Calculated properties

1. orthorhombic GaTa6W5 (Immm): r2SCAN volume 17 Å³ per atom